r²SCAN run on orthorhombic BaNiGa2 (space group Cmcm, #63), substitutional copper impurity at the nickel site, 1/8 substitution finished: density of states within about 0.4 eV of the Fermi level = 0.526 states/eV per atom
rMS-RPBEl run on ZrRhCuSi2 (space group I-4m2), neutral Cu vacancy, 25-atom cell finished: density of states within about 0.4 eV of the Fermi level = 0.479 states/eV per atom
r²SCAN+SOC run on tetragonal Pt2Si, substitutional zinc impurity at the platinum site, 12.5% Zn-doped finished: density of states within about 0.4 eV of the Fermi level = 0.323 states/eV per atom
HSE run on tetragonal Ti2Pt2NiCuZn2 (space group P-4m2, #115) finished: density of states within about 0.4 eV of the Fermi level = 0.528 states/eV per atom
HSE run on tetragonal NiHfP2 (space group P4/nmm, #129), neutral carbon interstitial, calculated in a cell of 32 atoms (remark: doubtful: the average over energy may be far from the value at the Fermi level itself, and can even change the other way) finished: density of states within about 0.4 eV of the Fermi level = 0.217 states/eV per atom
HSE run on monoclinic Ba4PoI4 (space group C2/m, #12), substitutional sulfur impurity at the iodine site (5-fold site), 1/12 substitution finished: density of states within about 0.4 eV of the Fermi level = 0.404 states/eV per atom
r²SCAN run on cubic Sc6Al2CN (space group Fm-3m, #225), neutral scandium-on-aluminum antisite, calculated in a cell of 40 atoms finished: density of states within about 0.4 eV of the Fermi level = 0.482 states/eV per atom
GGA-PBEsol run on orthorhombic ordered Mg0.5Zn1.5LaIn2 (space group C222, #21), substitutional silver impurity at the indium site (site 2 of 3), 1/12 substitution finished: density of states within about 0.4 eV of the Fermi level = 0.385 states/eV per atom
SCAN run on monoclinic Ti6N5 (space group C2/m, #12), neutral nitrogen self-interstitial, calculated in a cell of 33 atoms finished: density of states within about 0.4 eV of the Fermi level = 0.411 states/eV per atom
DFT-LDA run on Mg12In3Bi (space group P4/mmm) (remark: doubtful) finished: density of states within about 0.4 eV of the Fermi level = 0.363 states/eV per atom
MS1 run on trigonal InAl5P4Sb2 (space group P3m1, #156), substitutional tin impurity at the aluminum site (site 1 of 5), 1/15 substitution finished: density of states within about 0.4 eV of the Fermi level = 0.100 states/eV per atom
SOGGA run on orthorhombic Y4AlS3 (space group Cmmm, #65), neutral aluminum vacancy, calculated in a cell of 32 atoms finished: density of states within about 0.4 eV of the Fermi level = 0.433 states/eV per atom
HSE run on tetragonal La8Sn5P (space group I-4, #82), neutral tin self-interstitial, calculated in a cell of 28 atoms finished: density of states within about 0.4 eV of the Fermi level = 0.610 states/eV per atom
HSE run on BaSr2Au3O6 (space group C2/m) (remark: doubtful: the cells may differ in a second way, such as a distortion that only some of them made, so their differences needn't come from the stated change) finished: density of states within about 0.4 eV of the Fermi level = 0.720 states/eV per atom, energy of mixing from BaAuO2 and SrAuO2 in the R-3m structure = -16.84 meV/atom
GGA-PBEsol run on triclinic CaRhAl11 (space group P-1, #2) finished: density of states within about 0.4 eV of the Fermi level = 0.374 states/eV per atom
HSE03 run on B20 PtAl (space group P2_13, #198), substitutional cobalt impurity at the aluminum site, 1/16 substitution finished: density of states within about 0.4 eV of the Fermi level = 0.243 states/eV per atom, spin polarisation near the Fermi level = 10.16 %, net spin moment of the cell = 2.36 μB, largest spin moment on one atom = 2.500 μB
GGA-PBEsol run on tetragonal BaRhAl6 (space group P4/mmm, #123), substitutional silicon impurity at the aluminum site (next to 5 Al), 1/24 substitution finished: density of states within about 0.4 eV of the Fermi level = 0.362 states/eV per atom
r²SCAN run on monoclinic LaGa (space group C2/c, #15), substitutional tin impurity at the gallium site, 1/14 substitution finished: density of states within about 0.4 eV of the Fermi level = 0.869 states/eV per atom
r²SCAN run on cubic Sc2RuNi (space group Fm-3m, #225), substitutional lutetium impurity at the scandium site, 1/16 substitution finished: density of states within about 0.4 eV of the Fermi level = 0.420 states/eV per atom
r²SCAN+SOC run on GaAlBi2 (space group R3m), neutral H interstitial, 28-atom cell finished: density of states within about 0.4 eV of the Fermi level = 0.138 states/eV per atom
WC run on NbWNi2Ge2 (space group Pmn21) finished: density of states within about 0.4 eV of the Fermi level = 0.513 states/eV per atom
HSE12 run on cubic ScIrRh6 (space group Fm-3m, #225), substitutional lutetium impurity at the scandium site, 1/4 substitution finished: density of states within about 0.4 eV of the Fermi level = 0.541 states/eV per atom
SOGGA run on PtCu3 (space group C2/m), neutral Cu vacancy (site 2 of 3), 32-atom cell finished: density of states within about 0.4 eV of the Fermi level = 0.378 states/eV per atom
GGA-PBEsol run on orthorhombic CrRh2Ni5 (space group Pbam, #55), neutral rhodium-on-nickel antisite (site 1 of 3), calculated in a cell of 32 atoms finished: density of states within about 0.4 eV of the Fermi level = 1.462 states/eV per atom